Computed values

- C15b MgCu$_4$Sn, -1% equibiaxial strain in (001): HSE06 V/N 14 Å³/atom
- AgAuI$_2$ in P6$_3$/mmc, #194: r2SCAN average high-frequency dielectric constant 4.918, long-wavelength index of refraction (isotropic average) 2.217
- TiPd2 in I4/mmm: WC E$_f$ -0.7 eV per atom
- Zr$_6$C$_5$ in C2/m, #12: N12 V/N 14 Å³/atom
- Ag$_2$CaSnSe$_4$ in I$\bar{4}$2m, #121: HISS theoretical minimum direct energy gap 2.039 eV, orientationally averaged effective hole mass (harmonic average) 0.449 m_e
- Mg$_3$SSe$_2$ in Immm, #71, +1% equibiaxial strain in (001): SOGGA11 theoretical bandgap 2.3 eV
- BaTiN2 in P4/nmm: HISS theoretical bandgap 2.4 eV
- B$_2$Al$_4$P$_5$As in P3m1, #156: r2SCAN (remark: doubtful) average high-frequency dielectric constant 8.529, long-wavelength index of refraction (isotropic average) 2.920
- Rb$_2$Li$_2$PtO$_4$ in C2/m, #12: mBEEF (remark: doubtful: the cell isn't fully relaxed) orientationally averaged effective hole mass (harmonic average) 3.110 m_e
- Y2Se3 in C2/m: r2SCAN (remark: without LO-TO splitting) maximum zone-center phonon frequency (no LO-TO splitting) 225 cm⁻¹
- Cs4Mg2Zn2As3P in Fmm2: HSE06 theoretical minimum direct energy gap 1.246 eV, orientationally averaged effective hole mass (harmonic average) 0.564 m_e
- 1T-vanadium(IV) selenide, [1$\bar{1}$00]–[11$\bar{2}$0] shear strain: +3%: rVV10 theoretical bandgap 0.0 eV
- MgHg$_4$SSe$_4$ in R3m, #160: HSE06 theoretical bandgap 0.3 eV
- half-Heusler TiPtGe in F-43m: WC V/N 17 Å³/atom
- Ti$_2$GaGe$_3$ in Amm2, #38, (001)-plane biaxial strain: +2.4%, cell clamped out of plane: PBEsol+DMFT largest lasting magnetic moment of any d shell in the paramagnetic regime 0.104 μB, maximum instantaneous local moment of a d shell 1.641 μB, quasiparticle mass enhancement 1.140
- Y$_2$VAsO$_8$ in I$\bar{4}$m2, #119: LDA transverse elastic wave velocity in the polycrystal 3.470 km/s, θ$_D$ from the mean sound velocity 495.4 K